Simulation summary

Lu₁.₇₅Gd₀.₂₅O₃ in #206, randomly substituted solid solution / r2SCAN meta-GGA / mean absolute spin magnetic moment within Gd atomic spheres 6.84 μB
ZnS0.923O0.077 in F-43m, random alloy / r2SCAN meta-GGA / atomic volume 18.8 Å³/atom
V₄CaO₈ in #8, (010) slab, V4CaO8-terminated, with V4CaO8 beneath / r2SCAN meta-GGA / surface relaxation Δz of the outer Ca atoms (relative to the slab center, outward positive) 0.30 Å
Sr2Ru3O10 in P-1, (001) surface, ending in half a plane of O over O and Sr / r2SCAN meta-GGA / work function 4.95 eV